* Mg₂Pd₅Au₅ in No. 12, neutral Pd antisite on the Mg site, 36-atom cell: r2SCAN+rVV10 near-Fermi-level density of states (DOS, window half-width ≈ 0.4 eV) 0.396 states/eV per atom
* TaNi7 in P-6m2: DFT-r2SCAN near-Fermi-level density of states (DOS, window half-width ≈ 0.4 eV) 1.411 states/eV per atom
* Co2FeSi in P4/mmm, Ni substituting for Fe, 1 in 8: TM near-Fermi-level density of states (DOS, window half-width ≈ 0.4 eV) 0.508 states/eV per atom, spin polarization around the Fermi energy -19.03 %, cell spin magnetic moment 39.62 μB, highest spin moment of any atom 2.796 μB
* Pd₃AuBi₂Sb₆ in No. 148, substitutional P impurity at the Bi site, 1 in 8: DFT-r2SCAN near-Fermi-level density of states (DOS, window half-width ≈ 0.4 eV) 0.376 states/eV per atom
* Mn7InN2 in P4/mmm, neutral Mn vacancy (site 3 of 4), 40-atom cell: DFT-r2SCAN near-Fermi-level density of states (DOS, window half-width ≈ 0.4 eV) 0.537 states/eV per atom, spin polarization around the Fermi energy -49.96 %, cell spin magnetic moment 93.61 μB, highest spin moment of any atom 3.779 μB
* Fe₅Co in No. 164, substitutional Zn impurity at the Fe site (site 2 of 5), 10% Zn: DFT-r2SCAN (remark: doubtful: the cells may be in different spin or electronic states, so their differences needn't come from the stated change) near-Fermi-level density of states (DOS, window half-width ≈ 0.4 eV) 0.951 states/eV per atom
* La₆RuNi₄Al₃Sn in No. 187, neutral Ru antisite on the Al site, 30-atom cell: DFT-HSE06 (remark: doubtful: the average over energy may be far from the value at the Fermi level itself, and can even change the other way) near-Fermi-level density of states (DOS, window half-width ≈ 0.4 eV) 0.552 states/eV per atom
* Pt₂Se₃ in No. 12: GFN1-xTB (tight binding) near-Fermi-level density of states (DOS, window half-width ≈ 0.4 eV) 0.505 states/eV per atom
* Au₂Cu₁₃ in No. 2, substitutional Ag impurity at the Au site, 1 in 4: r2SCAN+SOC near-Fermi-level density of states (DOS, window half-width ≈ 0.4 eV) 0.285 states/eV per atom
* HfNiSi₂ in No. 129, substitutional Fe impurity at the Ni site, 1 in 8: r2SCAN+rVV10 near-Fermi-level density of states (DOS, window half-width ≈ 0.4 eV) 0.532 states/eV per atom
* Ba₄AgGe in No. 15: DFT-PBEsol near-Fermi-level density of states (DOS, window half-width ≈ 0.4 eV) 1.009 states/eV per atom
* MnFe₂ZnN in No. 123, neutral Fe antisite on the Zn site, 30-atom cell: DFT (LDA) near-Fermi-level density of states (DOS, window half-width ≈ 0.4 eV) 1.119 states/eV per atom, spin polarization around the Fermi energy -23.90 %, cell spin magnetic moment 37.85 μB, highest spin moment of any atom 2.997 μB
* ZrNiSi in No. 44, substitutional Hf impurity at the Zr site (site 1 of 2), 1 in 8: HSEsol near-Fermi-level density of states (DOS, window half-width ≈ 0.4 eV) 0.436 states/eV per atom
* Sc₆Ga₂N in No. 225, substitutional Hg impurity at the Ga site, 1 in 8: OFR2 near-Fermi-level density of states (DOS, window half-width ≈ 0.4 eV) 0.857 states/eV per atom
* Nb₂WCN₂ in No. 187, neutral C vacancy, 24-atom cell: DFT (LDA) near-Fermi-level density of states (DOS, window half-width ≈ 0.4 eV) 0.397 states/eV per atom
* La3GaO in P4/mmm: r2SCAN+SOC near-Fermi-level density of states (DOS, window half-width ≈ 0.4 eV) 0.850 states/eV per atom
* Fe2AlSi in Pm-3m, neutral Al vacancy (8-fold site), 32-atom cell: DFT-PBEsol near-Fermi-level density of states (DOS, window half-width ≈ 0.4 eV) 0.809 states/eV per atom, spin polarization around the Fermi energy -39.97 %, cell spin magnetic moment 6.493 μB, highest spin moment of any atom 0.740 μB
* AuCu₂SiS₄ in No. 121, neutral Si antisite on the S site, 32-atom cell: DFT-r2SCAN near-Fermi-level density of states (DOS, window half-width ≈ 0.4 eV) 0.410 states/eV per atom
* D03 Cu₃Al, substitutional Sb impurity at the Al site, 1 in 8: DFT-HSE06 near-Fermi-level density of states (DOS, window half-width ≈ 0.4 eV) 0.227 states/eV per atom
* UIr3B2 in P6/mmm: DFT-r2SCAN near-Fermi-level density of states (DOS, window half-width ≈ 0.4 eV) 0.662 states/eV per atom, spin polarization around the Fermi energy 55.78 %, highest spin moment of any atom 2.178 μB
* Rh₂MoO₆ in No. 136: DFT (LDA) near-Fermi-level density of states (DOS, window half-width ≈ 0.4 eV) 0.415 states/eV per atom
* Ca₃Hf₂TaN₆ in No. 12, substitutional Sn impurity at the Hf site, 1 in 6: OFR2 near-Fermi-level density of states (DOS, window half-width ≈ 0.4 eV) 0.171 states/eV per atom
* Ba2SrIn in P4mm, neutral Sr vacancy, 32-atom cell: DFT-r2SCAN near-Fermi-level density of states (DOS, window half-width ≈ 0.4 eV) 1.137 states/eV per atom
* Hf2Pt2Se3Te5 in Cm, Sb substituting for Te (site 4 of 5), 20% Sb: DFT-HSE06 near-Fermi-level density of states (DOS, window half-width ≈ 0.4 eV) 0.180 states/eV per atom